The (101) surface of Mg2Sn5 (P4/mbm) (7.7 Å film) was studied in r2SCAN+D3(BJ)-ATM, where its work function equals 3.95 eV.
Na2FrP(100) surface (No. 59) (film 9.9 angstroms in thickness) was studied in r²SCAN, where its mean distance to the nearest neighbour equals 3.021 Å, its distance between the film's outermost nuclei equals 8.012 Å and its shortest distance between two atoms equals 2.738 Å.
The (100) surface of La2Sb (I4/mmm) (4.6 Å film) was studied in r²SCAN, where its mean distance to the nearest neighbour equals 3.228 Å, its distance between the film's outermost nuclei equals 3.370 Å and its shortest distance between two atoms equals 3.187 Å.
Within r²SCAN, Al2Ga12CN13 (No. 5) (remark: doubtful: the moment doesn't fit the electron count, so bands are partly filled on this k-mesh) is found to have a largest spin moment on one atom of 0.313 μB.
SrSc4Zn5 (P4/mmm) was studied in r²SCAN, where its lattice constant a equals 3.423 Å, its lattice constant c equals 17.17 Å, its density equals 4.907 g/cm³, its mean distance to the nearest neighbour equals 2.917 Å and its shortest distance between two atoms equals 2.826 Å.
SnPb3Se4 (No. 12) was studied in HISS+SOC (remark: doubtful: the gap is so narrow that the bands may be crossed or inverted), where its calculated smallest direct gap equals 0.128 eV.
A neutral gallium-on-phosphorus antisite (GaP) (site 2 of 4) in ordered Ga1.5Al0.5NP (No. 1) (32-atom host supercell, chemical potentials taken from the elemental phases) was studied in GGA-PBEsol (remark: doubtful: it relaxed to a cell whose proportions differ from the given one's by over 8%), where its formation energy equals 2.56 eV.
CoCu8 (I4/mmm) was studied in EAM (force field), where its volume equals 11.8 Å³ per atom.